Task: estimate the G0W0@r2SCAN + r2SCAN relaxation energies result for a Sc<sub>Al</sub> center in α-AlF<sub>3</sub> in No. 167 (remark: less sure for a partly filled d or f shell; the host's gap may be too narrow; not converged with the cell's size; not checked against measurements).
Answer: transition level above valence band (0/-1) 12.11 eV

Task: estimate the rev-vdW-DF2 result for an ordered monolayer of the carboxylic acid C7H6O2 (R-COOH → RCOO* + ½ H2, R = phenyl) on bare WC(0001), ending in W (3.42 molecules per nm², 1 per cell) (remark: this kind of calculation missed its lab check).
Answer: monolayer thickness (from the uncoated surface's top atom to the molecules', not counting H) 7.0 Å

Q: What does r2SCAN+rVV10 give for the band of the antisymmetric Al-C stretch of CH3 bonded to Al (mixed with the skeletal bend at Al bonded to two C and two O; one mode per cell) at the reacting site before the step AlMe2* → AlMe* + Me* (earlier: AlMe3 monomer dissociates at its bond to Me) on clean a-InGaZnO<sub>4</sub> (cell area 1.2 nm²) (remark: such values missed their lab check in r2SCAN+rVV10; one small patch, and a learned potential made the glass)?
A: The harmonic wavenumber is 674 cm-1.

Task: estimate the DD-r2SCAN result for Al<sub>Y</sub>-Zr<sub>Y</sub> in cubic Y<sub>2</sub>O<sub>3</sub> in No. 206 (ground-state configuration in each charge state) (remark: not checked against measurements).
Answer: relaxation volume (charge +1, Fermi level at the valence band top) -15.9 Å³, relaxation volume (charge +1, Fermi level at the conduction band bottom) -11.2 Å³, slope of the formation energy with tensile biaxial strain in the (001) plane (charge +1, Fermi level at the valence band top, minimum over orientations) 137 meV/%, slope of the formation energy with tensile biaxial strain in the (001) plane (charge +1, Fermi level at the valence band top, maximum over orientations) 173 meV/%, slope of the formation energy with tensile strain under uniaxial stress along [110] (charge +1, Fermi level at the valence band top, minimum over orientations) -19 meV/% and slope of the formation energy with tensile strain under uniaxial stress along [110] (charge +1, Fermi level at the valence band top, maximum over orientations) 129 meV/%

Task: estimate the PBEsol on r2SCAN+rVV10 geometries result for the Mo(110)/wz-Al<sub>0.67</sub>Sc<sub>0.33</sub>N(0001)/Mo(110) heterostructure under short-circuit conditions (8 cation planes thick, ordered alloy with zigzag chains of the rarer cation, bcc Mo strained to fit the film, single domain, with Mg in place of all the outermost cations at its top interface, polarized toward the top interface) (remark: not checked against measurements; an interface reacted).
Answer: shift of the top interface's electron barrier from the stoichiometric interface's -0.39 eV

Task: estimate the HSE06 on r2SCAN geometries result for an O atom (bonded to 3 Ga; 3.36 Å from the defect) at interstitial H (charge +1; as a hydroxyl; nearest metals Ga at 2.5 Å, Ga at 2.5 Å, Ga at 2.8 Å, Ga at 2.9 Å and Ga at 3.2 Å) in Ga<sub>2</sub>O<sub>3</sub> in the amorphous phase (remark: such values missed their lab check; a learned potential made the glass; includes a lasting rearrangement of the glass).
Answer: quadrupole coupling C_Q of ¹⁷O 6.72 MHz

Q: What does PBEsol on HSE06 geometries give for an O vacancy with 2 N in place of 2 O beside it (charge 0; 1.3 Å into the amorphous InGaZnO4 from the interface; nearest its centre are Zn at 0.9 Å, N at 1.5 Å and N at 2.1 Å) in a stack of a-SiO<sub>2</sub>-coated a-InGaZnO<sub>4</sub> (model structure 2) (remark: atoms' shifts narrowly missed their lab check; one small model of the interface; includes a wider rearrangement of the stack; atoms move off their sites)?
A: The initial-state O 1s binding-energy shift caused by the defect (one atom 4.0 Å from the defect's centre) is 0.69 eV, the initial-state O 1s binding-energy shift caused by the defect (one atom 4.1 Å from the defect's centre) is 0.00 eV, the initial-state O 1s binding-energy shift caused by the defect (one atom 4.2 Å from the defect's centre) is -0.14 eV, the initial-state O 1s binding-energy shift caused by the defect (one atom 4.4 Å from the defect's centre) is 0.36 eV, the initial-state O 1s binding-energy shift caused by the defect (one atom 4.5 Å from the defect's centre) is -0.17 eV and the initial-state O 1s binding-energy shift caused by the defect (one atom 5.2 Å from the defect's centre) is 0.29 eV.

Q: What does rev-vdW-DF2 give for an ordered monolayer of the phosphonic acid C12H11O3P (R-PO(OH)2 → RPO3H* + ½ H2, R = biphenyl-4-yl) on pristine Ag(111) (packing density 4.63 molecules/nm², 2 per supercell) (remark: this kind of calculation missed its lab check; such tilts were far too large)?
A: The mean tilt of the tails from the surface normal is 0.5 degrees.

Task: estimate the HSE06 ΔSCF on r2SCAN geometries result for the nearest metal to an H on metal at an O vacancy holding one H (charge +1) in a-In–Ga–Zn–O with cation ratio In:Ga:Zn = 2:1:1 (remark: not checked against measurements; a learned potential made the glass; some sites include a lasting rearrangement of the glass).
Answer: scatter (1σ) of the core-level In 3d binding-energy shift (over 9 sites where that is In) 0.23 eV and scatter (1σ) of the core-level Zn 2p binding-energy shift (over 7 sites where that is Zn) 0.22 eV

Q: What does r2SCAN with HSE06 band edges give for an Ir<sub>Sc</sub> center in monoclinic ScAl<sub>7</sub>N<sub>8</sub> in No. 8 (ordered alloy) (remark: a charge may not be stable; the carriers may be the host's own)?
A: The highest stable charge is 3 e.

Q: What does optB88-vdW//rev-vdW-DF2 give for the reaction Ru(C6H6)(chd)* → Ru(cyclo[CCHCHCHCHCH])(chd)* + H* on Ru(0001) precovered with 3.8 CO per nm² (1.59 nm² cell, chd: 1,3-cyclohexadiene) (remark: the same calculation in rev-vdW-DF2 missed its lab check on clean surfaces' barriers; an adsorbate's ring lies on the surface, and has nearly left its metal)?
A: The reverse activation barrier from the separately adsorbed products is 3.11 eV.

Q: What does HSE06 give for an N vacancy in the near-interface region of SiO<sub>2</sub> on polar-face Al<sub>0.25</sub>Ga<sub>0.75</sub>N (5.8 Å deep in Al<sub>0.25</sub>Ga<sub>0.75</sub>N from interface 2, the N-polar (000-1) face of Al<sub>0.25</sub>Ga<sub>0.75</sub>N in contact with SiO<sub>2</sub>, coordinated by 2 Al and 2 Ga) (remark: one site in one model)?
A: The net spin moment (charge state +3) is 0.00 μB and the shortest distance across the vacancy, Ga-Ga (charge state +3) is 3.81 Å.

Q: What does HSE06 on r2SCAN geometries give for an O atom (bonded to 2 In and 2 Ga; 2.82 Å from the defect) at interstitial H (charge -1; as a hydroxyl; nearest metals Ga at 2.6 Å, In at 2.6 Å, In at 2.6 Å, Ga at 3.1 Å and In at 3.2 Å) in indium gallium oxide (amorphous, 1 In per 1 Ga) (remark: such values missed their lab check; a learned potential made the glass; it may ionize in a larger cell; metals trap two of the electrons, and in HSE06 such forms are almost never as stable as charge +1; includes a lasting rearrangement of the glass)?
A: The quadrupole coupling C_Q of ¹⁷O is 2.14 MHz.

Task: estimate the HSE06 result for an O vacancy with added S near the interface of SiO2 on Si(001) (model 2) (0.8 Å into the Si from interface 1) (remark: one site in one model; not checked against measurements).
Answer: passivation reaction energy (negative if exothermic) exchanging atoms with orthorhombic S8 (Fermi level at mid-gap of Si) -1.04 eV and passivation reaction energy (negative if exothermic) from H2S, releasing H2 (Fermi level at mid-gap of Si) -0.62 eV

Q: What does binary-encounter-Bethe (BEB) theory on G0W0 levels//ωB97X-D3(BJ) give for gaseous AlMe2(AsH3) (name: (arsine)dimethylaluminium) (remark: not checked against measurements)?
A: The electron-impact ionization rate coefficient (Maxwellian electrons, kT = 2 eV) is 1.6e-15 m³/s, the electron-impact ionization rate coefficient (Maxwellian electrons, kT = 3 eV) is 7.6e-15 m³/s, the electron-impact ionization rate coefficient (Maxwellian electrons, kT = 5 eV) is 3.5e-14 m³/s and the electron-impact ionization rate coefficient (Maxwellian electrons, kT = 10 eV) is 1.4e-13 m³/s.

Q: What does rev-vdW-DF2 give for *CH<sub>2</sub>C(O)CHC(CH)O + *O → *CH<sub>2</sub>C(O)CHC(C)O + *OH on Rh(100)?
A: The C-H distance in the transition state (breaking bond) is 1.36 Å, the H-O distance in the transition state (forming bond) is 1.31 Å, the magnitude of the transition state's imaginary frequency (rigid slab) is 1608 cm-1, the net Bader charge on the adsorbate in the transition state is -1.56 e and the zero-point correction to the forward barrier is -0.11 eV.

Task: estimate the HSE06 result for an Ag<sub>i</sub> center in wurtzite BeO (Δμ<sub>i</sub> = 0 for all elements, relative to the elemental phases) (remark: a lower state may be missing; not checked against measurements).
Answer: formation energy with Fermi level in mid gap 10.93 eV, most stable charge with Fermi level in mid gap 1 e, formation energy with Fermi level at valence band top (charge +3) 4.56 eV, formation energy with Fermi level at valence band top (charge +2) 4.65 eV and formation energy with Fermi level at valence band top (charge +1) 6.14 eV

Q: What does HSE06 give for Be on Ga's site next to a vacancy of As in zinc-blende GaAs in F-43m (in its lowest form at each charge)?
A: The lowest principal value of the elastic dipole (positive if it expands the crystal) (charge 0) is -16.6 eV, the middle principal value of the elastic dipole (positive if it expands the crystal) (charge 0) is -6.1 eV and the highest principal value of the elastic dipole (positive if it expands the crystal) (charge 0) is -2.8 eV.

Task: estimate the DD-PBE0 on HSE06 geometries result for N<sub>O</sub>-Zr<sub>Al</sub> in α-Al<sub>2</sub>O<sub>3</sub> in No. 167 (charge +1, spin 1/2, about C1 symmetry, nucleus: Zr with 5 O at 1.97 to 2.17 Å and 1 N at 2.18 Å, part of the defect, 2.18 Å from the atom with the most spin) (remark: the isotropic part is numerically unsure by about 3 MHz; the isotropic part lacks core polarization).
Answer: isotropic ⁹¹Zr hyperfine coupling a -42.9 MHz

Q: What does G0W0@ωB97X-D3(BJ)//ωB97X-D3(BJ) give for gaseous W(CO)4(CNMe) (name: tetracarbonyl(methyl isocyanide)tungsten) (remark: not checked against measurements)?
A: The binding energy of occupied level 13 (counted from the highest, with levels of like energy grouped) is 17.5 eV, the binding energy of occupied level 14 (counted from the highest, with levels of like energy grouped) is 18.1 eV, the binding energy of occupied level 15 (counted from the highest, with levels of like energy grouped) is 18.8 eV, the binding energy of occupied level 16 (counted from the highest, with levels of like energy grouped) is 18.9 eV, the binding energy of occupied level 17 (counted from the highest, with levels of like energy grouped) is 25.5 eV and the binding energy of occupied level 18 (counted from the highest, with levels of like energy grouped) is 30.3 eV.

Task: estimate the r2SCAN result for a Zn atom (bonded to 4 O; 2.31 Å from the defect) at interstitial H (charge +1; as a hydroxyl; nearest metals Zn at 2.3 Å, Zn at 2.4 Å, Zn at 2.8 Å, Zn at 2.9 Å and In at 2.9 Å) in amorphous In-Ga-Zn oxide (In:Ga:Zn = 1:3:6) (remark: not checked against measurements; a learned potential made the glass; without the cell's charged background, about 0.2 eV higher per unit of positive charge; with the core hole its sign may differ).
Answer: initial-state Zn 1s binding-energy shift (relative to its element's mean in the defect-free film) 0.49 eV and initial-state Zn 1s binding-energy shift (relative to the same atom without the defect) 0.23 eV

Task: estimate the harmonic transition-state theory on r2SCAN+rVV10//rev-vdW-DF2 result for cyclo[C(CH<sub>3</sub>)(SiI)CHCHCHCH](ads) → MeCp(ads) + SiI(ads) on ScSi(010), Sc/Si-terminated, axes c < a < b (remark: the same calculation in rev-vdW-DF2 missed its lab check on barriers; the path may rise further; the barrier may be far too high, as the path may not begin at the reactant's lowest pose; only an estimate, as no saddle converged; further bonds break past the saddle).
Answer: log10 of the forward rate constant in s⁻¹ (200 °C) 3.1, log10 of the forward rate constant in s⁻¹ (300 °C) 4.8, log10 of the forward rate constant in s⁻¹ (400 °C) 6.1 and log10 of the backward rate constant in s⁻¹ (300 °C, per site at unit coverages) -23.5

Q: What does B3LYP-D4/C-PCM give for the first transition state in the aqueous cleavage of the Sn-O bond of Sn(CH3)(OH)2-OSn(OH)2CH3 (a cluster model of a tin-oxo resist) by HF2⁻ (3 further explicit waters, etchant at 1 mol/L, a path on which the metal first binds the new group; at this point: Sn-F forms and H transfer)?
A: The Sn-O distance (bond to the leaving group) is 2.258 Å and the magnitude of the imaginary frequency is 74 cm-1.

Q: What does r2SCAN+rVV10 on rescaled rev-vdW-DF2 geometries give for interstitial fluorine just below the aluminum-terminated (100) surface of NiAl (F in its lowest-energy position at depths up to 2.15 Å, 1.5 atoms nm⁻²) (remark: the same calculation in rev-vdW-DF2 missed its lab check on pure metals)?
A: The energy relative to F on the surface is 4.41 eV.